Computed values

## B–F bond cleavage in [B(OH)F$_{2}$–F]⁻ via acid hydrolysis with aqueous H$_{3}$O⁺, 3 further explicit waters, etchant at 1 mol/L, dissociative path
DLPNO-CCSD(T)/CBS//B3LYP-D4 plus ωB97M-V/SMD solvation results
remark: this method missed its lab check
relative Gibbs energy of the pre-reactive complex (25 °C, separated reactants as zero): 8.6 kJ mol⁻¹
Gibbs energy of the first transition state relative to the separated reactants (B-F breaks and H transfer, 25 °C): 72.6 kJ/mol
intermediate-state free energy ΔG measured from the separate reactants at 25 °C (bond ruptured, nothing bound in its place): 67.1 kJ mol⁻¹
free energy of the product complex with respect to the isolated reactants at 25 °C: 32.3 kJ mol⁻¹

## the (31-43) twin boundary in hcp Re
r²SCAN + Landauer transport results
remark: this method missed its lab check
RA product: 1.30 fΩ m²
average electron reflection coefficient: 60.7 %
Landauer conductance per unit area: 0.4665 ×10¹⁵ S/m²

## diamond cubic silicon (No. 227), substitutional F dopant, neutral, 1 unpaired electron, F relaxed off the site, like an interstitial beside a vacancy
HSE06 (partly with r²SCAN force constants) + T-matrix and Boltzmann transport results
remark: the same calculation in r2SCAN missed its lab check; leaves out scattering by the defect's spin or reorientation; rough, as its spin state depends on the k-points; rough, as an atom is too loosely held to be harmonic
lattice heat conductivity for 1 × 10¹⁷ defects per cubic centimetre at 300 K: 172 W m-1 K-1
phonon thermal conductivity at 300 K and a defect density of 1 × 10¹⁸ cm⁻³: 160 W m-1 K-1
lattice thermal conductivity (LTC) with 1 × 10^19 defects/cm^3 at T = 300 K: 115 W m-1 K-1
phonon thermal conductivity at 300 K and a defect density of 1 × 10²⁰ cm⁻³: 50.1 W m-1 K-1

## initially bare wurtzite ZnO(10-10), after replacing 8.9 O per nm² by 2 F each, removal of one surface atom as ZnF2(g), 1.34 nm² cell
rev-vdW-DF2//r²SCAN+rVV10 results
remark: not checked against measurements; an upper bound
energy cost of removal at the easiest site found, with any ligands abstracted from the surface: 3.07 eV

## B2 PdAl (Pm-3m), r2SCAN structure
HSE06 + Boltzmann transport with a constant mean free path results
remark: the same calculation in r2SCAN missed its lab check
ordinary R$_{H}$ at 295 K (low-field limit, negative if electron-like): 0.655 ×10⁻¹⁰ m³/C

## H at the Mo(110)/TaN(0001) coincidence interface with N-terminated WC-type TaN, one solute atom per 1.05 nm², matched at 15:14 surface cells, rotated by 0.4°, TaN strained by 1.4% and -0.7%
r²SCAN results
remark: not checked against measurements; an idealized interface, with no sites tried inside the TaN; the fracture surfaces are metastable
fracture-surface segregation energy of an interstitial solute relative to bulk Mo, solute on the Mo side (negative if bound): -1.50 eV

## substitutional N on the O site in amorphous In-Zn-O (In:Zn = 1:1), at an O site originally bonded to Zn at 1.97 Å, Zn at 1.98 Å, Zn at 2.02 Å, In at 2.21 Å, Fermi level at the conduction band minimum, against ½N2 and ½O2
HISS results
remark: a learned potential made the glass; not checked against measurements, and a related check on crystals missed; a single hole may be bound too weakly; one site in one model
defect formation energy, q = 0: 5.00 eV

## 4H-silicon carbide (No. 186), substitutional Li impurity at the Si site, 4H polytype, quasi-cubic (k) Si site, neutral, 3 unpaired electrons, 1e20 defects/cm³, averaged over directions
r²SCAN + T-matrix and Boltzmann transport results
remark: this method missed its lab check; leaves out scattering by the defect's spin or reorientation; the change in the bonds probably reaches beyond the atoms calculated
κ$_{ph}$ at 300 K for a 20 nm phonon-boundary scattering length: 23.3 W m-1 K-1
κ$_{ph}$ at 300 K for a 100 nm phonon-boundary scattering length: 47.9 W m-1 K-1
κ$_{ph}$ at 300 K for a 1000 nm phonon-boundary scattering length: 89.6 W m-1 K-1

## gas-phase Sc(NH$_{2}$)⁺ production via e⁻ + Sc(NH$_{2}$)$_{2}$ → Sc(NH$_{2}$)⁺ + NH$_{2}$ + 2e⁻
r²SCAN-D4//ωB97X-D3(BJ) results
remark: not checked against measurements
thermodynamic threshold (T = 0 K): 9.78 eV

## SrNi2Ge (P63/mmc)
RPBE + Boltzmann transport results
remark: the same calculation in r2SCAN missed its lab check
a-axis phonon-limited resistivity at 673 K: 20.9 micro-ohm cm
c-axis phonon-limited resistivity at 673 K: 260 micro-ohm cm
direction-averaged phonon-limited resistivity at 673 K: 30.2 micro-ohm cm

## wurtzite gallium nitride (No. 186), N vacancy neighboring a substitutional Fe impurity at the Ga site, charge +2, spin 2, about Cs symmetry, nucleus: Ga with 4 N at 1.94 to 1.96 Å, 3.2 Å from the atom with the most spin, mean of 2 alike
HSE06 results
remark: the isotropic part lacks core polarization
principal value of A(⁶⁹Ga) closest to zero: 10.9 MHz
gallium-69 hyperfine parameter along the principal axis of second-strongest coupling: 11.7 MHz
largest-magnitude principal value of the ⁶⁹Ga hyperfine tensor: 15.2 MHz

## Al$_{0.75}$Sc$_{0.25}$N (wurtzite), Zr content 6.25% of cation sites, compensating cation vacancies 2.08% of cation sites, (0001) film at +2% biaxial strain, one quasi-random Al32Sc12Zr3N48 cell
GGA-PBEsol results
remark: not checked against measurements
lattice constant a: 3.349 angstrom
lattice constant c: 4.763 angstrom